Computed values

With r²SCAN+rVV10, we obtain for the (001) facet of K2Pb2Te3 (space group Pnma, no. 62) a surface energy per unit area of 0.26 J/m^2.
Calculations on Ti2Nb2SiC3 (space group P63/mmc) with DFT (r2SCAN) yield a bulk modulus B_0 of 239 GPa.
With DFT (r2SCAN), we obtain for the point defect Ni_i in Ti4GaN2 (space group Cmcm, no. 63) a single-atom nickel binding energy in the host of -2.64 eV, a relaxation volume Ω_rel of an interstitial nickel atom of 13.5 Å3 and a difference in total cell magnetic moment (with minus without one interstitial Ni atom) of 0.00 μ_B.
With DFT (r2SCAN), we obtain for the (10-12) facet of AlHf3N2 (space group P63/mmc, no. 194) a vacuum work function of 3.52 eV.
With DFT (r2SCAN), we obtain for Tb2PdAl4Ge2 (space group I4/mmm, no. 139) an enthalpy of formation of -0.73 eV atom⁻¹.
With r²SCAN+rVV10, we obtain for the (100) facet of tetragonal dimolybdenum nitride a surface energy per unit area of 2.37 J/m^2.
Calculations on AgInSiSe4 (space group I-4, no. 82) with r²SCAN+rVV10 yield a bulk modulus B_0 of 34 GPa.
With the study of a defect (r²SCAN, against HSE06's band edges), we obtain for the point defect Ti_Ta in BaTa6O16 (space group Amm2, no. 38) a formation energy of the defect with the Fermi level at mid-gap, under growth conditions that favour it of 0.66 eV.